According to optB88-vdW//r2SCAN+rVV10, bis(ethylbenzene)molybdenum adsorbed on SiO2(101) (α-cristobalite, 4.9 Si-H/nm²) (cell footprint 1.63 nm²) (remark: not checked against measurements) has a molecular adsorption energy, E(surface + molecule) − E(surface) − E(molecule) of -0.82 eV.
According to r2SCAN+rVV10, tricarbonyl(trimethylenemethane)ruthenium adsorbed on a full inhibitor layer of butanethiol (bound by BuSH → C4H9S* + ½ H2; 5.9 per nm²), less one molecule per cell, on clean (100) surface of copper (cell footprint 1.01 nm²) (remark: not checked against measurements; the reference layer relaxed to a lower form) has a molecular adsorption energy, E(surface + molecule) − E(surface) − E(molecule) of -0.44 eV.
According to r2SCAN+rVV10, tetrakis(dimethylamido)hafnium adsorbed on a full inhibitor layer of phenylphosphonic acid (bound by PhPO3H2 → PC6H6O3* + ½ H2; 2.0 per nm²) on clean (110) surface of tungsten (cell footprint 1.48 nm²) (remark: not checked against measurements) has a molecular adsorption energy, E(surface + molecule) − E(surface) − E(molecule) of -1.03 eV.
At the optB88-vdW//r2SCAN+rVV10 level, tricarbonyl(trimethylenemethane)ruthenium adsorbed on a full inhibitor layer of butylsilane (bound by SiH3(nBu) → SiC4H10* + H2; 6.3 per nm²), less one molecule per cell, on clean (0001) surface of ruthenium (cell footprint 1.57 nm²) (remark: not checked against measurements; the reference layer relaxed to a lower form) shows a molecular adsorption energy, E(surface + molecule) − E(surface) − E(molecule) of -0.58 eV.
According to r2SCAN+rVV10, MoCl5 adsorbed on a full inhibitor layer of pentanenitrile (bound by BuCN → C5H8N* + ½ H2; 2.8 per nm²), less one molecule per cell, on bare TiN(100) surface (cell footprint 1.78 nm²) (remark: not checked against measurements; its electronic state is in doubt) has a molecular adsorption energy, E(surface + molecule) − E(surface) − E(molecule) of -5.62 eV.
At the r2SCAN+rVV10 level, bis(acetylacetonato)dioxomolybdenum adsorbed on a full inhibitor layer of acetylacetone (enol) (bound by Hacac + OH* → C5H7O2* + H2O; 3.6 per nm²), less one molecule per cell, on amorphous Al2O3 surface bearing 7.2 OH groups per nm² (cell footprint 1.11 nm²) (remark: not checked against measurements; crowded by its periodic images; one patch of a glass that a learned potential made; the slab has a lower form) shows a molecular adsorption energy, E(surface + molecule) − E(surface) − E(molecule) of -1.10 eV.
According to HSE06-D3(BJ)//r2SCAN+rVV10, bis(ethylcyclopentadienyl)ruthenium adsorbed on a full inhibitor layer of ethanol (bound by EtOH + OH* → C2H5O* + H2O; 3.4 per nm²), less one molecule per cell, on amorphous MoO3 with 4.1 OH/nm² (model of the native oxide on Mo) (cell footprint 1.46 nm²) (remark: not checked against measurements; one patch of a glass that a learned potential made; the adsorbed precursor is ionized, so this holds only at about one per cell) has a molecular adsorption energy, E(surface + molecule) − E(surface) − E(molecule) of -1.28 eV.
At the r2SCAN+rVV10 level, bis(cyclopentadienyl)ruthenium adsorbed on (0001) face of beta-Si3N4 carrying 6.0 silicon-hydrogen bonds and 6.0 NH groups per square nanometre (cell footprint 1.50 nm²) (remark: not checked against measurements) shows a molecular adsorption energy, E(surface + molecule) − E(surface) − E(molecule) of -0.63 eV.